Simulation summary

C36H34CoN2O6 (space group No. 2) by r2SCAN+rVV10 => net magnetization 0.047 T
2H-CuAlO2 (space group P63/mmc) by DFT-HSE06 => calculated band gap 3.5 eV